DFT results

At the r²SCAN+SOC level, YRhBC (space group P4/nmm) shows an electronic DOS in a window of about ±0.2 eV centered on the Fermi energy of 0.383 states/eV per atom.

At the WC level, Ba2WO4 (space group I4/mmm) shows an electronic DOS in a window of about ±0.2 eV centered on the Fermi energy of 0.360 states/eV per atom.